Calculated properties

1. α-Al2O3 (R-3c), Ca on Al's site, in its lowest form at each charge: HSE (remark: the supercell may bias an open shell's anisotropy; not checked against measurements) lowest principal value of the defect elastic dipole, q = +1, Fermi energy at the valence-band maximum (expansion positive) 16.3 eV, middle eigenvalue of the elastic dipole tensor, charge state +1, EF at the valence band maximum (positive for lattice expansion) 21.7 eV, maximum principal elastic dipole, charge +1, EF − E_VBM = 0 (positive for expansion) 27.1 eV
2. carbon (Fd-3m), substitutional Ru impurity, most stable configuration of each charge state: HSE lowest principal value of the defect elastic dipole, q = -1, Fermi energy at the valence-band maximum (expansion positive) 34.3 eV, middle eigenvalue of the elastic dipole tensor, charge state -1, EF at the valence band maximum (positive for lattice expansion) 34.3 eV, maximum principal elastic dipole, charge -1, EF − E_VBM = 0 (positive for expansion) 42.7 eV
3. gallium nitride, N vacancy neighboring a Mg-on-Ga substitution, most stable configuration of each charge state: DD-r2SCAN (remark: not checked against measurements) lowest eigenvalue of the elastic dipole tensor in charge state 0 (positive for lattice expansion) 0.5 eV, median of the three elastic dipole tensor eigenvalues for the defect with charge 0 (positive when the crystal tends to expand) 0.5 eV, largest principal value of the elastic dipole tensor in charge state 0 (positive for lattice expansion) 1.0 eV
4. silicon, interstitial O neighboring interstitial H, most stable configuration of each charge state: HSE lowest principal value of the defect elastic dipole, q = -1, Fermi energy at the valence-band maximum (expansion positive) 4.2 eV, middle eigenvalue of the elastic dipole tensor, charge state -1, EF at the valence band maximum (positive for lattice expansion) 4.2 eV, maximum principal elastic dipole, charge -1, EF − E_VBM = 0 (positive for expansion) 13.2 eV
5. α-Ti (P63/mmc), interstitial H, in the lowest form on its migration path: r²SCAN (remark: a rival form or path lies close; the same calculation in PBEsol missed its lab check) P_min, lowest principal value of the elastic dipole tensor Pij (P > 0 for expansion) 1.1 eV, intermediate eigenvalue of the elastic dipole tensor (positive for lattice expansion) 1.1 eV, elastic dipole tensor, max. principal value (> 0 for expansion) 1.3 eV
6. low quartz (silica), interstitial Ir, most stable configuration of each charge state: HSE (remark: the supercell may bias an open shell's anisotropy; not checked against measurements) lowest eigenvalue of the elastic dipole tensor in charge state 0 (positive for lattice expansion) -1.3 eV, median of the three elastic dipole tensor eigenvalues for the defect with charge 0 (positive when the crystal tends to expand) 2.8 eV, largest principal value of the elastic dipole tensor in charge state 0 (positive for lattice expansion) 17.8 eV
7. cubic Sc2O3 (Ia-3), vacancy of Sc next to interstitial H, in its lowest form at each charge: HSE (remark: not checked against measurements) lowest principal value of the defect elastic dipole, q = -2, Fermi energy at the valence-band maximum (expansion positive) 2.5 eV, middle eigenvalue of the elastic dipole tensor, charge state -2, EF at the valence band maximum (positive for lattice expansion) 7.9 eV, maximum principal elastic dipole, charge -2, EF − E_VBM = 0 (positive for expansion) 8.3 eV
8. hafnia (Pca2₁), O self-interstitial, most stable configuration of each charge state: HSE (remark: not checked against measurements) lowest principal value of the defect elastic dipole, q = -2, Fermi energy at the valence-band maximum (expansion positive) 3.0 eV, middle eigenvalue of the elastic dipole tensor, charge state -2, EF at the valence band maximum (positive for lattice expansion) 9.6 eV, maximum principal elastic dipole, charge -2, EF − E_VBM = 0 (positive for expansion) 20.3 eV
9. m-zirconium dioxide, interstitial He, ground-state configuration along the migration path: HSE (remark: not checked against measurements) lowest eigenvalue of the elastic dipole tensor in charge state 0 (positive for lattice expansion) 1.5 eV, median of the three elastic dipole tensor eigenvalues for the defect with charge 0 (positive when the crystal tends to expand) 3.2 eV, largest principal value of the elastic dipole tensor in charge state 0 (positive for lattice expansion) 4.6 eV
10. InGaZnO4 (P2/m), interstitial O, with its cations ordered, in its lowest form at each charge: DD-r2SCAN (remark: the supercell may bias an open shell's anisotropy; not checked against measurements) lowest principal value of the defect elastic dipole, q = +1, Fermi energy at the valence-band maximum (expansion positive) 6.8 eV, middle eigenvalue of the elastic dipole tensor, charge state +1, EF at the valence band maximum (positive for lattice expansion) 10.2 eV, maximum principal elastic dipole, charge +1, EF − E_VBM = 0 (positive for expansion) 24.5 eV
11. germanium, interstitial F neighboring a substitutional P impurity, most stable configuration of each charge state: DD-r2SCAN lowest eigenvalue of the elastic dipole tensor in charge state 0 (positive for lattice expansion) 1.3 eV, median of the three elastic dipole tensor eigenvalues for the defect with charge 0 (positive when the crystal tends to expand) 1.3 eV, largest principal value of the elastic dipole tensor in charge state 0 (positive for lattice expansion) 2.2 eV
12. rutile GeO2 (P42/mnm), As on Ge's site next to a vacancy of O, in its lowest form at each charge: DD-r2SCAN (remark: not checked against measurements) lowest principal value of the defect elastic dipole, q = +1, Fermi energy at the valence-band maximum (expansion positive) -2.2 eV, middle eigenvalue of the elastic dipole tensor, charge state +1, EF at the valence band maximum (positive for lattice expansion) 2.6 eV, maximum principal elastic dipole, charge +1, EF − E_VBM = 0 (positive for expansion) 13.8 eV
13. aluminum nitride, Al vacancy, most stable configuration of each charge state: r²SCAN (remark: not checked against measurements) lowest principal value of the defect elastic dipole, q = -2, Fermi energy at the valence-band maximum (expansion positive) -6.1 eV, middle eigenvalue of the elastic dipole tensor, charge state -2, EF at the valence band maximum (positive for lattice expansion) 12.9 eV, maximum principal elastic dipole, charge -2, EF − E_VBM = 0 (positive for expansion) 16.1 eV
14. MnP-type nickel monosilicide (Pnma), Zn-on-Ni substitution: GGA-PBEsol (remark: not checked against measurements) P_min, lowest principal value of the elastic dipole tensor Pij (P > 0 for expansion) 4.3 eV, intermediate eigenvalue of the elastic dipole tensor (positive for lattice expansion) 7.1 eV, elastic dipole tensor, max. principal value (> 0 for expansion) 8.3 eV
15. beta-gallium(III) oxide (C2/m), interstitial N, most stable configuration of each charge state: HSE (remark: not checked against measurements) lowest principal value of the defect elastic dipole, q = -1, Fermi energy at the valence-band maximum (expansion positive) 5.5 eV, middle eigenvalue of the elastic dipole tensor, charge state -1, EF at the valence band maximum (positive for lattice expansion) 8.9 eV, maximum principal elastic dipole, charge -1, EF − E_VBM = 0 (positive for expansion) 17.5 eV
16. hexagonal lanthana (P-3m1), Sc-on-La substitution, most stable configuration of each charge state: r²SCAN (remark: the supercell may bias an open shell's anisotropy; unreliable, as a carrier is only weakly bound; not checked against measurements) lowest principal value of the defect elastic dipole, q = -1, Fermi energy at the valence-band maximum (expansion positive) -4.1 eV, middle eigenvalue of the elastic dipole tensor, charge state -1, EF at the valence band maximum (positive for lattice expansion) -2.9 eV, maximum principal elastic dipole, charge -1, EF − E_VBM = 0 (positive for expansion) -2.4 eV
17. 3C-silicon carbide (F-43m), silicon–carbon divacancy, most stable configuration of each charge state: DD-r2SCAN (remark: not checked against measurements) lowest principal value of the defect elastic dipole, q = -1, Fermi energy at the valence-band maximum (expansion positive) -7.0 eV, middle eigenvalue of the elastic dipole tensor, charge state -1, EF at the valence band maximum (positive for lattice expansion) 0.9 eV, maximum principal elastic dipole, charge -1, EF − E_VBM = 0 (positive for expansion) 1.8 eV
18. CuAu-I ordered In₀.₅Ga₀.₅As, interstitial H neighboring an As vacancy, ordered alloy, ground-state structure in each charge state: DD-r2SCAN (remark: not checked against measurements) lowest eigenvalue of the elastic dipole tensor in charge state 0 (positive for lattice expansion) -13.6 eV, median of the three elastic dipole tensor eigenvalues for the defect with charge 0 (positive when the crystal tends to expand) -2.6 eV, largest principal value of the elastic dipole tensor in charge state 0 (positive for lattice expansion) 4.2 eV
19. C16 copper dialuminide, Cd-on-Cu substitution: RPBE (remark: not checked against measurements) P_min, lowest principal value of the elastic dipole tensor Pij (P > 0 for expansion) 8.1 eV, intermediate eigenvalue of the elastic dipole tensor (positive for lattice expansion) 8.1 eV, elastic dipole tensor, max. principal value (> 0 for expansion) 10.5 eV
20. bixbyite yttria, Y vacancy, most stable configuration of each charge state: DD-r2SCAN (remark: the supercell may bias an open shell's anisotropy; not checked against measurements) lowest eigenvalue of the elastic dipole tensor in charge state 0 (positive for lattice expansion) -3.9 eV, median of the three elastic dipole tensor eigenvalues for the defect with charge 0 (positive when the crystal tends to expand) 7.4 eV, largest principal value of the elastic dipole tensor in charge state 0 (positive for lattice expansion) 9.8 eV
21. HfZrO4 (Pc), Fe on Hf's site, an ordered alloy, in its lowest form at each charge: HSE (remark: the supercell may bias an open shell's anisotropy; not checked against measurements) lowest principal value of the defect elastic dipole, q = -1, Fermi energy at the valence-band maximum (expansion positive) -2.8 eV, middle eigenvalue of the elastic dipole tensor, charge state -1, EF at the valence band maximum (positive for lattice expansion) -2.1 eV, maximum principal elastic dipole, charge -1, EF − E_VBM = 0 (positive for expansion) 2.2 eV
22. Si2N2O (Cmc21), vacancy of O, in its lowest form at each charge: r²SCAN (remark: the supercell may bias an open shell's anisotropy; not checked against measurements) lowest principal value of the defect elastic dipole, q = -1, Fermi energy at the valence-band maximum (expansion positive) -12.7 eV, middle eigenvalue of the elastic dipole tensor, charge state -1, EF at the valence band maximum (positive for lattice expansion) -1.6 eV, maximum principal elastic dipole, charge -1, EF − E_VBM = 0 (positive for expansion) 1.2 eV
23. aluminum, Si-vacancy complex, ground-state configuration along the migration path: GGA-PBEsol (remark: a rival form or path lies close; this method missed its lab check) P_min, lowest principal value of the elastic dipole tensor Pij (P > 0 for expansion) -4.6 eV, intermediate eigenvalue of the elastic dipole tensor (positive for lattice expansion) -3.8 eV, elastic dipole tensor, max. principal value (> 0 for expansion) -3.8 eV
24. gallium arsenide, gallium–arsenic divacancy, most stable configuration of each charge state: HSE lowest eigenvalue of the elastic dipole tensor in charge state 0 (positive for lattice expansion) -2.4 eV, median of the three elastic dipole tensor eigenvalues for the defect with charge 0 (positive when the crystal tends to expand) 1.8 eV, largest principal value of the elastic dipole tensor in charge state 0 (positive for lattice expansion) 1.8 eV